| Formula | Space group | Case | Theory | Remark | Result |
|---|---|---|---|---|---|
| K3Ag3As2 | R-3m | Ge on As's site | HSE06 | - | (+/0) level relative to the valence band maximum 0.13 eV; (+/0) level's depth below the conduction band minimum 1.51 eV; (0/-) level relative to the valence band maximum 0.78 eV; (0/-) level's depth below the conduction band minimum 0.86 eV |
| beta-Ga<sub>2</sub>O<sub>3</sub> | C2/m | pair made of substitutional C on the O site and substitutional N on the O site | HSE06 | the host may rearrange around C_O(+2) | E<sub>bind</sub> (C<sub>O</sub><sup>2+</sup> + N<sub>O</sub><sup>-</sup> -> (C<sub>O</sub>-N<sub>O</sub>)<sup>+</sup>, energy cost of separating the pair) 2.71 eV |
| orthorhombic Sr<sub>2</sub>GaAsSe<sub>5</sub> | Cmc2<sub>1</sub> | (010) facet, top layer AsSe, then Se | r²SCAN+rVV10 | - | theoretical surface band gap 0.83 eV |
| orthorhombic BaAuSF | Cmme | S vacancy | DD-RSH-CAM | - | (+/0) level relative to the valence band maximum 0.50 eV; (+/0) level's depth below the conduction band minimum 2.64 eV; (0/2-) level relative to the valence band maximum 2.48 eV; (0/2-) level's depth below the conduction band minimum 0.67 eV |
| rhombohedral Sr<sub>4</sub>RuO<sub>6</sub> | R-3c | (10-11) facet, top layer O, then 2 Sr, from the bulk band edges | HSE06 | - | ionization potential 2.73 eV |
| ZrO2 | - | Al migration by the interstitial mechanism, monoclinic, charge +3 | r2SCAN | this method missed its lab check | migration barrier in the (1 0 0) plane 2.29 eV |
| hexagonal YGaO<sub>3</sub> | P6<sub>3</sub>cm | (10-10) facet, top layer O, then YGaO, O and YGaO<sub>3</sub> | r2SCAN | - | offset of occupied surface levels above the VB edge 0.27 eV; mean in-plane tensile surface stress 1.0 N/m |
| monoclinic K<sub>3</sub>BAs<sub>2</sub> | C2/c | substitutional O on the As site | r²SCAN+rVV10 with HSE06 band edges | - | unpaired-spin count for q = +1 0.00; unpaired-spin count for q = 0 1; unpaired-spin count for q = -1 0.00 |
| orthorhombic ordered ZrSe<sub>0.5</sub>S<sub>1.5</sub> | Pmn2<sub>1</sub> | (001) facet, top layer Se, then S and, on the other side, top layer 2 S, then 2 Zr | r²SCAN+rVV10 | - | averaged surface energy E<sub>surf</sub> 0.15 J/m^2; E<sub>cleav</sub> 18.3 meV Å⁻²; azimuthally averaged mean surface stress (tensile > 0) 0.0 N/m |
| cubic ordered Mg<sub>0.75</sub>Zn<sub>0.25</sub>O | Pm-3m | Zn on the Mg site, optimal growth conditions for forming the defect | r²SCAN with HSE06 band edges | - | E<sub>form</sub> (E<sub>F</sub> at midgap) 0.29 eV |
| rhombohedral Sr<sub>2</sub>Zr<sub>7</sub>O<sub>16</sub> | R-3 | O interstitial | r²SCAN with HSE06 band edges | further charges may be stable | (2+/0) level relative to the valence band maximum 0.86 eV; (2+/0) level's depth below the conduction band minimum 4.80 eV; (0/2-) level relative to the valence band maximum 1.94 eV; (0/2-) level's depth below the conduction band minimum 3.73 eV |
| CuAl<sub>x</sub>Sc<sub>1−x</sub>O<sub>2</sub> (x = 0.367) | R-3m | substitutionally disordered alloy | r2SCAN | - | cell volume per atom 11.6 Å3/atom |
| monoclinic Gd<sub>2</sub>SiO<sub>5</sub> | C2/c | pair of Gd_Si and Si_Gd antisite defects, charge: 0 | r2SCAN | - | formation energy of a close antisite pair 4.44 eV |
| orthorhombic Bi<sub>2</sub>GeO<sub>5</sub> | Cmc2<sub>1</sub> | (110) facet, top layer Bi, then O and O | r2SCAN | - | mean in-plane tensile surface stress -0.5 N/m |
| CdI2-type SnSe<sub>2</sub> | - | - | r²SCAN+rVV10 | - | nearest-neighbour Sn–Se distance 2.71 Å |
| tetragonal Th<sub>2</sub>N<sub>2</sub>Te | I4/mmm | (101) facet, top layer Th, then N | r2SCAN | - | theoretical surface band gap 2.04 eV |
| monoclinic InAl<sub>2</sub>As<sub>3</sub> | Cc | substitutional C on the As site, site 4a: 0.13 0.26 0.87 | r²SCAN+rVV10 with HSE06 band edges | - | (0/-) level relative to the valence band maximum 0.04 eV; (0/-) level's depth below the conduction band minimum 1.99 eV |
| Ga<sub>x</sub>Ir<sub>1−x</sub>N (x = 0.633) | P6<sub>3</sub>mc | substitutionally disordered alloy | r2SCAN | Its Ir was calculated without spin, though such an ion may have a moment. In our three tests the state with spin was the lower, so these values may be a wrong state's | ΔE<sub>mix</sub> 177.6 meV/atom; alloy interaction parameter 1.529 eV per shared site; volumetric mass density 9.17 g/cm3; deviation from Vegard's law, (V − V<sub>Vegard</sub>)/V<sub>Vegard</sub> 1.5 % |
| tetragonal ordered Mg<sub>0.25</sub>Zn<sub>0.75</sub>Se | I-42m | - | r2SCAN | - | theoretical band gap 2.18 eV |
| LaTiGe3 | P63/mmc | (0001) surface, ending in half a plane of Ti over LaGe3 | r2SCAN | - | change in distance of the outermost Ti atoms from the slab midplane on relaxation -0.18 Å |
| Ag2HgSiS4 | Pmn21 | Ag vacancy | HSE06 | further charges may be stable | (+/-) level relative to the valence band maximum 0.10 eV; (+/-) level's depth below the conduction band minimum 1.56 eV |
| Cu4Mo5O17 | P-1 | (1-10) surface, ending in O over Cu, O and 2 O | r2SCAN | - | theoretical surface band gap 0.88 eV |
| Cs2HfF6 | P-3m1 | F vacancy | r²SCAN with HSE06 band edges | - | ZPL position for hole capture by a center of charge 0 7.21 eV; Franck–Condon relaxation energy on hole trapping by the 0 charge state 1.49 eV; average vibrational quantum for hole capture by a center of charge 0 37 meV; lower bound on the Huang–Rhys factor S for hole capture in charge state 0 40.4; crossing-point barrier for nonradiative multiphonon hole capture by the center in charge state 0 5.51 eV; emission maximum assuming radiative hole capture by a center of charge 0 5.73 eV |
| alpha-SrCN<sub>2</sub> | Pnma | substitutional Ba on the Sr site | DD-RSH-CAM | - | (0/2-) level relative to the valence band maximum 6.09 eV; (0/2-) level's depth below the conduction band minimum 0.31 eV |
| orthorhombic Ba<sub>2</sub>OSe | Pmn2<sub>1</sub> | Se vacancy, optimal growth conditions for forming the defect | r²SCAN+rVV10 with HSE06 band edges | further charges may be stable | E<sub>form</sub> (E<sub>F</sub> at midgap) -1.23 eV |
| orthorhombic ScTaO<sub>4</sub> | Pnc2 | (010) facet, top layer O, then O and ScTa, from the bulk band edges | r2SCAN | - | electron affinity 4.00 eV |
| α-FeP<sub>4</sub> | - | (001) facet, top layer 2 P, then Fe | r2SCAN | - | work function 4.96 eV |
| monoclinic HfSe<sub>2</sub>S | P2<sub>1</sub>/m | (100) facet, top layer Se, then Hf, from the bulk band edges | r²SCAN+rVV10 | - | electron affinity 4.82 eV |
| Al2IrO6 | P42/mnm | (001) surface, ending in AlO2 over IrO2 | r2SCAN | - | work function 5.57 eV |
| tetragonal EuAu<sub>2</sub>Si<sub>2</sub> | I4/mmm | (001) facet, top layer half a plane of Au, then Si | r2SCAN | - | work function 4.33 eV |
| rock-salt LaAs | Fm-3m | (111) surface, ending in half a plane of As over La | r²SCAN+rVV10 | - | work function 4.91 eV |
| cubic MnGa<sub>12</sub> | Im-3m | (110) facet, top layer half a plane of Ga, then 4 Ga | r2SCAN | - | change in distance of the outermost Ga atoms from the slab midplane on relaxation -0.76 Å |